Computed values

| Compound | Space group | System | Functional | Result |
|---|---|---|---|---|
| AuIn2Ni11Sc2 | I4/mmm | - | MGGAC | net moment 0.1 μB/atom |
| AlGaSe3TeZn | P1 | - | r²SCAN | hole mass (harmonic mean over directions) 0.367 m_e |
| Ni2Se3 | R-3 | -1% biaxial strain in the (0001) plane | r²SCAN | density of states within about 0.2 eV of the Fermi level 0.586 states/eV per atom; energy relative to the unstrained cell 1.939 meV/atom; mean in-plane stress, positive in tension -1.680 GPa |
| PuGe2 | C2/c | +2.25% uniaxial strain along [001] | optB86b-vdW+SOC | net moment 0.0 μB/atom |